| formula | symmetry | system | theory | remark | density of states within about 0.4 eV of the Fermi level [states/eV per atom] |
|---|---|---|---|---|---|
| Ge4 Ni1 Pt3 Y2 | C222 | - | TM | doubtful: the cells may differ in a second way, such as a distortion that only some of them made, so their differences needn't come from the stated change | 0.553 |
| Ti10Al3Sb3 | P-62m | neutral Sb vacancy, 32-atom cell | DFT (LDA) | - | 1.061 |